DFT results

| Compound | Space group | System | Functional | Remark | Energy of substitution [eV] |
|---|---|---|---|---|---|
| Cu3RhMg4 | P4/mmm, no. 123 | Fe on the Rh site (Fe_Rh), 1 out of 4 | AM05 | doubtful: it includes the strain energy of another functional's geometry | 1.97 |
| RhScGe | Pnma, no. 62 | Ti on the Sc site (Ti_Sc), 1 out of 8 | PET-OMat-S (machine-learned potential) | - | 0.73 |